intermetallic Fe9CoPt2 [P2/m]; EAM (force field); mean atomic volume: 11.5 Å³ per atom
InAlN2 [P3m1], -1% uniaxial strain along [0001]; WC; mean atomic volume: 12.8 Å³ per atom